Cd2In2O5 (space group R3m) | LDA | formation energy per atom -1.4 eV atom⁻¹
Al2NP (space group P3m1) | vdW-DF2 | formation energy per atom -1.0 eV atom⁻¹
LuRu₃B₂ (space group No. 191) | HSE06 | formation energy per atom -0.6 eV atom⁻¹
Ga₂AlP₂As (space group No. 8) | SevenNet-l3i5+D3(BJ) (machine-learned potential) | formation energy per atom -0.4 eV atom⁻¹
Ga₃ScO₆ (space group No. 148) | r²SCAN+D3(BJ) | formation energy per atom -2.4 eV atom⁻¹
Mg₂SiGePSb₃ (space group No. 1) | r²SCAN+D3(BJ) | formation energy per atom -0.2 eV atom⁻¹
InB₃Sb₂As₂ (space group No. 160) | HSE06 | formation energy per atom 0.2 eV atom⁻¹
WVSiN (space group Pmm2) | HSE06 (remark: doubtful: it includes the strain energy of another functional's geometry) | formation energy per atom -0.3 eV atom⁻¹
BaCaSn (space group No. 129) | optB88-vdW (remark: doubtful: it includes the strain energy of another functional's geometry) | formation energy per atom -0.8 eV atom⁻¹
Hg2As3Br (space group C2/c) | LDA | formation energy per atom -0.4 eV atom⁻¹
V₂Pt (space group No. 69) | r²SCAN+SOC | formation energy per atom -0.4 eV atom⁻¹
ordered In₀.₂₅Al₀.₇₅As (space group No. 156) | HSE06 | formation energy per atom -0.5 eV atom⁻¹
SnPbGe₇Si (space group No. 8) | PET-OMAD-S (machine-learned potential) | formation energy per atom 0.1 eV atom⁻¹
double perovskite Cs₂NaScBr₆ (space group No. 225) | PET-OMat-S (machine-learned potential) | formation energy per atom -1.9 eV atom⁻¹
Ba3Sc2S6 (space group I4/mmm) | r²SCAN-L | formation energy per atom -2.3 eV atom⁻¹
Ta5NbC6 (space group P-62m) | LDA (remark: doubtful: it includes the strain energy of another functional's geometry) | formation energy per atom -0.1 eV atom⁻¹